Simulation summary

Within r²SCAN, Zn3V4Nb2C3 (No. 15) is found to have a mean Bader effective charge QB of Nb of 1.26 e, a mean Bader effective charge QB of V of 1.17 e, a mean Bader effective charge QB of Zn of -0.59 e and a mean Bader effective charge QB of C of -1.81 e.